Crystal	Space group	Case	Method	Remark	Result
tetragonal (P4mm) PbZr₀.₅Ti₀.₅O₃(001) sandwiched between short-circuited Ni(001) electrodes	-	17 cation planes thick, ending in PbO, ordered alloy, fcc Ni strained to fit the film, single domain, at the interface that the polarization points away from	r2SCAN+rVV10	not checked against measurements; an interface reacted	interface distance d from the film's terminal cations to the electrode's first atomic layer 2.42 angstrom; out-of-plane buckling of the electrode's atomic layer adjacent to the film 0.23 angstrom; Bader charge per unit area of the electrode half nearer the interface 2.88 e/nm²; mean magnetic moment in the electrode's first plane 0.74 μB; mean Bader charge on the outermost oxygen atoms of the film -1.17 e; maximum O–cation rumpling at the film's termination (positive for O outward) 1.44 angstrom
near-interfacial O_i defect in an a-HfO₂/a-InGaZnO₄ stack	-	in amorphous HfO₂, 5.5 Å away from interface 2, relaxed coordination 2 × Hf + 1 × O in charge state +2 and 3 × Hf in charge state -2	HSE	one site in one model; a metastable level; the defect moves or rebonds away from this site; its depth differs with its charge; this method missed its lab check	E(+1/0) − EV, with EV of amorphous HfO₂ 0.81 eV; conduction band minimum of amorphous HfO₂ minus the (+1/0) charge transition level 4.75 eV; E(0/-1) − EV, with EV of amorphous InGaZnO₄ 2.35 eV; conduction band minimum of amorphous InGaZnO₄ minus the (0/-1) charge transition level 0.28 eV; E(0/-1) − EV, with EV of amorphous HfO₂ 1.96 eV; conduction band minimum of amorphous HfO₂ minus the (0/-1) charge transition level 3.59 eV
amorphous In-Ga-Zn oxide (In:Ga:Zn = 3:2:1)	-	O atom (bonded to 3 In and 1 Zn; 2.88 Å from the defect) at interstitial H (charge +1; as a hydroxyl; nearest metals In at 2.5 Å, In at 2.5 Å, In at 2.6 Å, In at 3.1 Å and Ga at 3.3 Å)	HSE06 on r2SCAN geometries	such values missed their lab check; a learned potential made the glass	¹⁷O C_Q -1.45 MHz
HfZrO₄ (hafnium zirconate)	Pc, no. 7	La at the Zr position (La_Zr), total magnetization (μB): 3 for q = +2, 2 for q = +1	DD-r2SCAN	the same atoms are lower as another defect; the spin is unsure; the host itself traps this carrier about as well	ε(+2/+1) − Ev 0.86 eV; Ec − ε(+2/+1) 5.47 eV
Cl/Si(100)-(2×1) with Cl-Si-Si-Cl dimers	-	etch step (*Si)2(*SiCl)CCl + HCl(g) → (*Si)2CHCl + *SiCl2 (HCl breaking the C-Si dimer bond; C in place of the reacting Si atom), A_cell = 1.18 nm²	HSE06-D3(BJ)//r2SCAN+rVV10 with a ωB97M-V cluster correction	r2SCAN+rVV10 missed its lab check on barriers; a lower path may exist	intrinsic activation barrier (referenced to the adsorbed reactants) 2.11 eV; barrier height relative to the separated reactants 1.96 eV; backward barrier 3.38 eV; overall forward barrier (maximum energy rise between any two states in reaction order) 2.11 eV
bare W(110)	-	C atom (in C4H12N2Ti; bonded to 3 H and N; one of 4 alike) of the adsorbed product of the step Ti(NMe2)3* → Ti(NMe2)2* + NMe2* (earlier: Ti(NMe2)4 dissociates at its bond to NMe2), coverage 0.88 per nm²	PBEsol ΔSCF on r2SCAN+rVV10 geometries	its lab check passed, but had no case like this; the product may have lower forms	C 1s binding energy (referenced to the Fermi level, calibrated to one measured line) 285.43 eV
the gas-phase dissociative ionization e⁻ + RhCp(NCMe) → RhCp + MeCN⁺ + 2 e⁻	-	NCMe: acetonitrile	B2GP-PLYP-D3(BJ)//ωB97X-D3(BJ)	not checked against measurements	thermochemical reaction threshold ΔE(0 K) 13.98 eV
GaP (gallium(III) phosphide)	-	Ga self-interstitial (Gaᵢ), total magnetization (μB): 0 for q = +1, 1 for q = 0	HISS	one charge is never the lowest (negative U); this method missed its lab check	ε(+1/0) − Ev 2.31 eV; Ec − ε(+1/0) 0.23 eV
hexagonal lanthanum(III) oxide	-	N-N pair (N_O–N_O), charge +3, spin 1/2, on the O site with 4 La at a mean 2.39 Å and the O site with 4 La at a mean 2.39 Å, about Ci symmetry, nucleus: N with 1 N at 1.18 Å and 4 La at 2.58 to 2.99 Å, part of the defect and with the most spin, mean of 2 alike	HSE	-	principal component of A(¹⁴N) with the smallest absolute value -15.9 MHz; intermediate-magnitude principal value of the ¹⁴N hyperfine tensor -16.5 MHz; ¹⁴N hyperfine A-tensor eigenvalue with the largest absolute value 51.7 MHz; core-polarization contribution to the ¹⁴N isotropic hyperfine coupling constant -21.7 MHz
ZnSe (zinc(II) selenide)	-	Sr at the Zn position (Sr_Zn)	DD-RSH-CAM	not converged with the cell's size	E_ZPL (electron capture, initial charge +1) 2.53 eV; reorganization energy for electron capture by the q = +1 defect 0.66 eV; average phonon energy for electron capture in charge state +1 18 meV; classical CC-diagram barrier to nonradiative electron trapping by a defect of charge +1 1.33 eV; peak emission energy Eem for electron capture at charge +1 (if radiative) 1.87 eV; FWHM at 300 K of the luminescence from electron capture by a centre of charge +1 0.44 eV
Ni₂Si (dinickel silicide)	Pnma, no. 62	S diffusing interstitially	r²SCAN	not checked against measurements; the small cell strains the interstitial, raising its energy; the small cell strains the saddle, raising its energy; an unconverged hop may be higher	[010] migration barrier ΔE_mig without zero-point vibrational energy (ZPVE) 0.17 eV; Em along [010] (with ZPE) 0.16 eV
OsAl	Pm3̄m, no. 221	Be diffusion by exchange with a vacancy, at an Os lattice site with a paired Os vacancy, rich limits bounded by the pure elements or by spontaneously forming vacancies, no competing compounds included	RPBE on r2SCAN geometries	the same calculation in r2SCAN missed its lab check; an upper bound; diffusion in real samples may be far faster	Q with thermal equilibrium vacancies (Os-rich limit) 3.64 eV; Q with thermal equilibrium vacancies (Al-rich limit) 2.92 eV
hydroxylated monoclinic HfO₂(1̄11) slab carrying 2.3 terminal OH groups, 2.3 bridging OH groups and 2.3 H₂O molecules per square nanometer of surface	-	surface O atom (bonded to 3 Hf, and to Hf of the adsorbate; 1.5 Å below the adsorbate-free surface's top heavy atom) beside reacted Hf(NMe2)4 (split into C6H19HfN3 (with H from the slab, on Hf and O) and C2H7N (with H from the slab, with no bond to the surface)), surface coverage 0.76 nm⁻²	PBEsol ΔSCF on r2SCAN+rVV10 geometries	its lab check passed, but had no case like this; other products may be lower	O 1s core-level binding energy (CLBE, from the surface's pre-adsorption vacuum level, aligned to one measured peak) 534.85 eV; O 1s core-level shift with respect to the substrate line -0.03 eV
rutile titania	-	Ag at the Ti position (Ag_Ti), charge 0, spin 1/2, about D2h symmetry, nucleus: O with 2 Ti at 1.92 to 2.01 Å and 1 Ag at 2.01 Å, 2.01 Å from the atom with the most spin, mean of 4 alike	HSE	this charge is never the stable one	¹⁷O hyperfine coupling (Axx + Ayy + Azz)/3 -12.9 MHz; anisotropic part b of the ¹⁷O hyperfine interaction (A∥ = a_iso + 2b) -6.53 MHz; ¹⁷O CQ -8.55 MHz; η 0.43; atomic spin population (Voronoi partitioning) 0.036 electrons; s-orbital spin population in the atom's PAW sphere 0.002 electrons
a-In–Ga–Zn–O with cation ratio In:Ga:Zn = 1:3:2	-	O atom (bonded to 1 In and 2 Ga; 2.88 Å from the defect) at an O vacancy (charge +2; the missing O was bonded to 3 Ga; nearest metals Ga at 1.9 Å, Ga at 2.1 Å, Ga at 2.4 Å, Ga at 3.3 Å and Ga at 3.3 Å)	LAK on r2SCAN geometries	such values missed their lab check; a learned potential made the glass; includes a lasting rearrangement of the glass	¹⁷O C_Q 4.34 MHz
an extra S atom in amorphous TiSi	-	in one cell, at the highest saddle of the easiest endless path, with nearby atoms Ti 2.16, Si 2.33, Ti 2.42, Si 2.43, Ti 2.45 Å away, without zero-point energy	RPBE on rescaled r2SCAN geometries	not checked against measurements; for H in metallic glasses such barriers are mostly above the measured ones; a learned potential made the glass	permeation activation energy (per atom, referenced to gas-phase triplet S₂) 0.82 eV
amorphous In-Ga-Zn oxide (In:Ga:Zn = 2:1:3)	-	In atom (neighbours O at 2.14, 2.18, 2.18, 2.19 and 2.25 Å; H at 1.95 Å; nearest metal Zn at 3.06 Å; 1.95 Å from the defect) at an O vacancy holding one H (charge +1; as H on metal; the missing O was bonded to 3 In and 1 Zn; nearest metals In at 2.0 Å, In at 2.1 Å, Zn at 2.5 Å, In at 2.6 Å and Zn at 3.2 Å)	LAK on r2SCAN geometries	such values missed their lab check, which had only other elements; a learned potential made the glass	¹¹⁵In nuclear quadrupole coupling constant (C_Q) 102 MHz; quadrupole asymmetry parameter η 0.51
WN (tungsten mononitride)	Pm3̄m, no. 221	Cd at the W position (Cd_W)	r²SCAN	-	Bader charge on Cd 0.85 e; atomic magnetic moment of cadmium 0 Bohr magnetons; defect relaxation volume 4.6 Å3; shortest Cd-N interatomic distance 2.18 angstrom
antipolar orthorhombic (Pbca) HfO2 with La on 6.25% of the cation sites and compensating vacancies on 1.56% of the O sites	-	clamped to the polar phase's (001) plane at -2% biaxial strain, in its own lowest orientation, one quasi-random Hf30La2O63 cell	r²SCAN	not checked against measurements	shortest pseudocubic lattice parameter 4.956 angstrom; intermediate axis length of the pseudocubic unit cell 5.175 angstrom; longest pseudocubic axis 5.272 angstrom
the reaction cyclo[C(CH3)CH(SiI2)CHCHCH]* → cyclo[C(CH3)CH(SiI)CHCHCH]* + I* on Sc/Si-terminated ScSi(010) (axes c < a < b)	-	-	harmonic transition-state theory on RPBE//rev-vdW-DF2	an adsorbate has partly split	log10 kb (s⁻¹ per site, unit coverages) at 300 °C 6.4
RuAl (ruthenium monoaluminide)	Pm3̄m, no. 221	vanadium diffusion by exchange with a vacancy, occupying the Al lattice site, associated with a missing Al atom	r²SCAN	-	QB(V, TS) from Bader charge analysis 1.12 e; m_V at the TS 0 Bohr magnetons; transition-state relaxation volume 0.3 Å3; shortest V–Ru separation in the transition-state geometry 2.27 angstrom
low-cristobalite SiO₂(101) (single-silanol coverage: 4.9 nm⁻²)	-	band of the bend of CH bonded to two C and Hf (mixed with the C-C stretch of CH bonded to two C and Hf; the 3rd highest in wavenumber of 6 such; 2 modes per cell) at the reacting site before the step O-Hf(C5H5)(NMe2)(OH)* + H2O → O-Hf(C5H5)(OH)2* + HNMe2 (earlier: HfCp(NMe2)3 binds at O-H and loses NMe2 as HNMe2, then H2O replaces the grafted group's NMe2 with OH, releasing HNMe2), 1.6 nm² per periodic cell	r2SCAN+rVV10	such values missed their lab check in r2SCAN+rVV10	intensity-weighted mean harmonic frequency 1081 cm^-1
HCl* → Cl* + H* on Si-terminated NbSi₂(101̄2) with 13.7 O/nm² precoverage	-	slab cell with a surface area of 1.53 nm²	RPBE//rev-vdW-DF2	not checked against measurements; the surface itself rearranges; the layer rearranges into a lower form than its reference; an adsorbed state may be short-lived; only a state on top of the layer, and a chemisorbed one may have been missed; the layer has a lower arrangement that the search missed; may include a further rebuilding of the surface	ΔEr (each adsorbed species calculated separately) -2.09 eV
acidic In–P hydrolysis (cluster: In(OH)₂(H₂O)-PH₂, model for: InP, etchant: aq. H₃O⁺)	-	1 explicit waters beyond the reactants, c(etchant) = 1 mol/L, hydrolysis	PBE0-D3(BJ)/SMD//B3LYP-D4	this method missed its lab check; includes the metal's uptake of water; the metal may hold too few waters; with so few waters the separated reactants lie too high, so the etchant seems too reactive	reactant-complex free energy at 25 °C, referenced to the free reactants -48.7 kJ/mol; Gibbs energy of the first transition state relative to the separated reactants, 2 H transfers, 25 °C 43.2 kJ/mol; G_rel of the intermediate (bond retained, no new ligand but H₂O on the metal, T = 25 °C, isolated reactants as zero) -9.6 kJ/mol; G(TS2) − G(separated reactants) for the In–P bond-breaking step at 25 °C 11.4 kJ/mol; Gibbs energy ΔG of the post-reactive complex relative to the reactants at infinite separation (25 °C) 5.5 kJ/mol
reaction Hf(N(CH3)2)Cp(NH)* → Hf(HN(CH3)2)CpN* on Hf/N-terminated HfN(100)	-	-	rev-vdW-DF2	this method missed its lab check	activation barrier relative to the adsorbed reactant 2.81 eV
YF₃ (010)	-	reaction Y* + CO(g) → Y(CO)* at a top Y atom (originally bonded to 8 F), 1.66 nm² slab cell	r2SCAN+rVV10	not checked against measurements	ligand uptake energy (negative = exothermic) -0.46 eV
a-In–Ga–Zn–O with cation ratio In:Ga:Zn = 2:1:2	-	Ga atom (bonded to 4 O; to 5 O without the defect; 1.99 Å from the defect) at an O vacancy (charge +2; the missing O was bonded to 2 In and 1 Ga; nearest metals Ga at 2.0 Å, In at 2.4 Å, In at 2.4 Å, Zn at 3.1 Å and Ga at 3.3 Å)	r²SCAN	such values missed their lab check; a learned potential made the glass	C_Q (e²qQ/h) of ⁷¹Ga 6.6 MHz; quadrupole asymmetry parameter η 0.78
amorphous oxide of Ga and Zn in the atomic ratio 1:5	-	Zn atom (bonded to 4 O; 3.34 Å from the defect) at interstitial H (charge -1; as H on metal; nearest metals Zn at 1.7 Å, Zn at 2.0 Å, Zn at 2.4 Å, Zn at 2.5 Å and Zn at 2.9 Å)	r²SCAN	such values missed their lab check; a learned potential made the glass; usually not the lowest form at this charge	⁶⁷Zn quadrupolar coupling constant C_Q 24.3 MHz; quadrupole asymmetry parameter η 0.48
an extra Zn atom in amorphous Ta50N32O18	-	relaxed from the largest voids, mean over sites	RPBE on r2SCAN geometries	not checked against measurements; a learned potential made the glass; the glass settled further at some sites	E_sol (ref. bulk Zn) 1.28 eV
a-In–Ga–Zn–O with cation ratio In:Ga:Zn = 1:1:2	-	Zn atom (bonded to 5 O; to 4 O without the defect; 4.00 Å from the defect) at an O vacancy with one H 3.1 Å away (charge -1; as H on metal; the missing O was bonded to 1 In, 1 Ga and 2 Zn; the metals nearest to the vacant site are In at 1.7 Å, In at 2.1 Å, Zn at 2.2 Å, Ga at 2.7 Å and Zn at 3.2 Å)	r²SCAN	such values missed their lab check; a learned potential made the glass; metals trap two of the electrons, and in HSE06 such forms are almost never as stable as charge +1; includes a lasting rearrangement of the glass	⁶⁷Zn quadrupolar coupling constant C_Q 33.7 MHz; quadrupole asymmetry parameter η 0.88
cleavage of the Si–O bond by aqueous F⁻ in the SiF₃-OSiH₃ cluster model of SiO₂	-	plus 3 explicit H2O, etchant conc. 1 M, proceeding associatively on a path other than the lowest found	r2SCAN-D4/SMD//B3LYP-D4	this method missed its lab check; rough, as a constrained structure stands in for a saddle	Gibbs energy of activation at 25 °C taken as the largest increase from the reactants or any preceding minimum 38.1 kJ/mol
β-Si₃N₄(0001) with F and NH coverages of 6.0 and 6.0 nm⁻²	-	etch step (*N)SiF3 + HCl(g) → *NH + SiClF3(g) (HCl breaking the last Si-N back bond; once the site has reacted with 2 HF), A_cell = 1.50 nm²	r2SCAN+rVV10	not checked against measurements	ΔE_ads prior to reaction (< 0 when bound) -0.30 eV; reaction energy from separated reactants to separated products -0.22 eV; ΔE (separated reactants → adsorbed products) -0.56 eV; E_des of the gaseous product 0.34 eV